First-principles data

r²SCAN + spin-orbit coupling predicts that conduction-band electrons in ScCuGe [P-62m, #189] (remark: The undoped crystal's own electrons and holes change the coefficient by 10 μV/K or more up to 10²¹ per cm³ at 300 K, up to 10²¹ at 600 K and up to 10²¹ at 900 K, and the second set's often at heavier doping and lower temperature too. Those values hang on the overlap, and on giving electrons and holes the same relaxation time. r2SCAN can close a real gap. HSE06 gives these bands no gap) has a thermoelectric power at 600 K and a carrier density of 1e+18 cm⁻³ of -15 μV/K, a thermoelectric power at 600 K and a carrier density of 1e+19 cm⁻³ of -15 μV/K, a thermoelectric power at 600 K and a carrier density of 1e+20 cm⁻³ of -15 μV/K and a thermoelectric power at 600 K and a carrier density of 1e+21 cm⁻³ of -13 μV/K.
r²SCAN + spin-orbit coupling predicts that free holes in NdSF [P4/nmm, #129] has a thermoelectric power at 600 K and a carrier density of 1e+18 cm⁻³ of 646 μV/K, a thermoelectric power at 600 K and a carrier density of 1e+19 cm⁻³ of 450 μV/K, a thermoelectric power at 600 K and a carrier density of 1e+20 cm⁻³ of 263 μV/K and a thermoelectric power at 600 K and a carrier density of 1e+21 cm⁻³ of 126 μV/K.
HSE06 + spin-orbit coupling gives conduction-band electrons in K4GeO4 [P-1, #2] a thermoelectric power at 600 K and a carrier density of 1e+18 cm⁻³ of -483 μV/K, a thermoelectric power at 600 K and a carrier density of 1e+19 cm⁻³ of -288 μV/K and a thermoelectric power at 600 K and a carrier density of 1e+20 cm⁻³ of -117 μV/K.
r²SCAN + spin-orbit coupling predicts that conduction-band electrons in ZnBeTe2 [I-42d, #122] has a thermoelectric power at 600 K and a carrier density of 1e+18 cm⁻³ of -575 μV/K, a thermoelectric power at 600 K and a carrier density of 1e+19 cm⁻³ of -380 μV/K, a thermoelectric power at 600 K and a carrier density of 1e+20 cm⁻³ of -205 μV/K and a thermoelectric power at 600 K and a carrier density of 1e+21 cm⁻³ of -107 μV/K.
r²SCAN + spin-orbit coupling predicts that electrons in CrP2 [C2/m] (remark: The undoped crystal's own electrons and holes change the coefficient by 10 μV/K or more up to 10²¹ per cm³ at 300 K, up to 10²¹ at 600 K and up to 10²¹ at 900 K, and the second set's often at heavier doping and lower temperature too. Those values, of which some even have their sign reversed, hang on the overlap, and on giving electrons and holes the same relaxation time. r2SCAN can close a real gap. HSE06 gives these bands no gap) has a thermoelectric power at 600 K and a carrier density of 1e+18 cm⁻³ of 17 μV/K, a thermoelectric power at 600 K and a carrier density of 1e+19 cm⁻³ of 17 μV/K, a thermoelectric power at 600 K and a carrier density of 1e+20 cm⁻³ of 17 μV/K and a thermoelectric power at 600 K and a carrier density of 1e+21 cm⁻³ of 15 μV/K.
HSE06 + spin-orbit coupling gives electrons in Ba2SeS [R-3m] a thermoelectric power at 600 K and a carrier density of 1e+18 cm⁻³ of -587 μV/K, a thermoelectric power at 600 K and a carrier density of 1e+19 cm⁻³ of -390 μV/K, a thermoelectric power at 600 K and a carrier density of 1e+20 cm⁻³ of -200 μV/K and a thermoelectric power at 600 K and a carrier density of 1e+21 cm⁻³ of -63 μV/K.
HSE06 + spin-orbit coupling gives free holes in scheelite-type KReO4 (remark: The holes are so heavy that they may hop rather than move in bands, which the calculation assumes) a thermoelectric power at 600 K and a carrier density of 1e+18 cm⁻³ of 867 μV/K, a thermoelectric power at 600 K and a carrier density of 1e+19 cm⁻³ of 669 μV/K, a thermoelectric power at 600 K and a carrier density of 1e+20 cm⁻³ of 471 μV/K and a thermoelectric power at 600 K and a carrier density of 1e+21 cm⁻³ of 275 μV/K.
HSE06 + spin-orbit coupling gives conduction-band electrons in BaSr2Si3O9 [P-1, #2] a thermoelectric power at 600 K and a carrier density of 1e+18 cm⁻³ of -479 μV/K, a thermoelectric power at 600 K and a carrier density of 1e+19 cm⁻³ of -284 μV/K and a thermoelectric power at 600 K and a carrier density of 1e+20 cm⁻³ of -113 μV/K.
r²SCAN + spin-orbit coupling predicts that conduction-band electrons in Mg9Si5 [P63/m, #176] (remark: The undoped crystal's own electrons and holes change the coefficient by 10 μV/K or more up to 10¹⁹ per cm³ at 300 K, up to 10²⁰ at 600 K and up to 10²⁰ at 900 K, and the second set's often at heavier doping and lower temperature too. Those values hang on the gap, and on giving electrons and holes the same relaxation time. r2SCAN usually makes a gap too narrow. HSE06 gives these bands a gap of 0.17 eV) has a thermoelectric power at 600 K and a carrier density of 1e+18 cm⁻³ of -49 μV/K, a thermoelectric power at 600 K and a carrier density of 1e+19 cm⁻³ of -107 μV/K, a thermoelectric power at 600 K and a carrier density of 1e+20 cm⁻³ of -174 μV/K and a thermoelectric power at 600 K and a carrier density of 1e+21 cm⁻³ of -61 μV/K.
r²SCAN + spin-orbit coupling gives free holes in Ba2VN3 [Cmce, #64] a thermoelectric power at 600 K and a carrier density of 1e+18 cm⁻³ of 690 μV/K, a thermoelectric power at 600 K and a carrier density of 1e+19 cm⁻³ of 492 μV/K, a thermoelectric power at 600 K and a carrier density of 1e+20 cm⁻³ of 300 μV/K and a thermoelectric power at 600 K and a carrier density of 1e+21 cm⁻³ of 146 μV/K.
r²SCAN + spin-orbit coupling gives electrons in Bi4Se5S [C2/m] (remark: The undoped crystal's own electrons and holes change the coefficient by 10 μV/K or more up to 10¹⁹ per cm³ at 300 K, up to 10²⁰ at 600 K and up to 10²⁰ at 900 K, and the second set's often at heavier doping and lower temperature too. Those values hang on the overlap, and on giving electrons and holes the same relaxation time. r2SCAN can close a real gap. HSE06 gives these bands a gap of 0.07 eV) a thermoelectric power at 600 K and a carrier density of 1e+18 cm⁻³ of -65 μV/K, a thermoelectric power at 600 K and a carrier density of 1e+19 cm⁻³ of -70 μV/K, a thermoelectric power at 600 K and a carrier density of 1e+20 cm⁻³ of -94 μV/K and a thermoelectric power at 600 K and a carrier density of 1e+21 cm⁻³ of -39 μV/K.
r²SCAN + spin-orbit coupling gives free holes in NaCl-type SrTe a thermoelectric power at 600 K and a carrier density of 1e+18 cm⁻³ of 558 μV/K, a thermoelectric power at 600 K and a carrier density of 1e+19 cm⁻³ of 361 μV/K, a thermoelectric power at 600 K and a carrier density of 1e+20 cm⁻³ of 177 μV/K and a thermoelectric power at 600 K and a carrier density of 1e+21 cm⁻³ of 58 μV/K.